With HSE06, we obtain for Cs2AuH5 (100) (I4mm) (film 9.3 angstroms in thickness) a film thickness measured between the outermost atomic centers of 8.417 Å and a smallest interatomic separation of 1.625 Å.
With HSE06, we obtain for Li2PtH6 (111) (Fm-3m) (film 15.3 angstroms in thickness) a film thickness measured between the outermost atomic centers of 13.53 Å and a smallest interatomic separation of 1.623 Å.
With HSE06, we obtain for FrK2H3 (11-20) (P-3m1) (film 6.2 angstroms in thickness) a film thickness measured between the outermost atomic centers of 4.702 Å and a smallest interatomic separation of 2.754 Å.
With PBEsol, we obtain for the (11-20) surface of CsGaBiH (P3m1) (9.1 Å film) a film thickness measured between the outermost atomic centers of 9.000 Å and a smallest interatomic separation of 1.611 Å.
Calculations on CsAsH2 (010) (Cm) (film 8.9 angstroms in thickness) with HSE06 yield a film thickness measured between the outermost atomic centers of 7.911 Å and a smallest interatomic separation of 1.520 Å.
With HSE06, we obtain for the (11-20) surface of KHBr2 (P63/mmc) (7.7 Å film) a film thickness measured between the outermost atomic centers of 5.103 Å and a smallest interatomic separation of 1.688 Å.
With r2SCAN, we obtain for YbPb (101) (P4/mmm) (film 5.5 angstroms in thickness) a film thickness measured between the outermost atomic centers of 2.808 Å.
Calculations on FrAsH (010) (C2/m) (film 5.7 angstroms in thickness) with r2SCAN yield a film thickness measured between the outermost atomic centers of 4.058 Å and a smallest interatomic separation of 1.551 Å.
Calculations on HoH2O2Cl (010) (P21/m) (film 3.6 angstroms in thickness) with PBEsol yield a film thickness measured between the outermost atomic centers of 4.180 Å and a smallest interatomic separation of 0.969 Å.
Calculations on KHO (010) (P21/c) (film 7.9 angstroms in thickness) with r2SCAN yield a film thickness measured between the outermost atomic centers of 7.240 Å and a smallest interatomic separation of 0.962 Å.
Calculations on K2CuIrH6 (11-20) (P-3m1) (film 8.4 angstroms in thickness) with HSE06 yield a film thickness measured between the outermost atomic centers of 7.990 Å and a smallest interatomic separation of 1.663 Å.
With HSE06, we obtain for YHOS (010) (P21/m) (film 5.8 angstroms in thickness) a film thickness measured between the outermost atomic centers of 5.309 Å and a smallest interatomic separation of 0.960 Å.
Calculations on UCoSn (10-10) (P-62m) (film 6.0 angstroms in thickness) with PBEsol yield a film thickness measured between the outermost atomic centers of 4.620 Å.
With r2SCAN, we obtain for Ga4NAs2Sb (100) (I-42m) (film 8.3 angstroms in thickness) (remark: doubtful: the cells may differ in a second way, such as a distortion that only some of them made, so their differences needn't come from the stated change) a film thickness measured between the outermost atomic centers of 6.058 Å and a smallest interatomic separation of 1.924 Å.
With r2SCAN, we obtain for NaHClBr (010) (Cm) (film 6.6 angstroms in thickness) a film thickness measured between the outermost atomic centers of 4.572 Å and a smallest interatomic separation of 1.418 Å.
Calculations on SrBeSbH (11-20) (P3m1) (film 4.2 angstroms in thickness) with HSE06 yield a film thickness measured between the outermost atomic centers of 4.031 Å and a smallest interatomic separation of 1.417 Å.